DFT results

formula	symmetry	system	theory	remark	E_surf [J m⁻²]
NiIr2O6(0 0 1)	P42/mnm	13.9 Å thin film	BEEF-vdW	doubtful: it includes the strain energy of another functional's geometry	2.2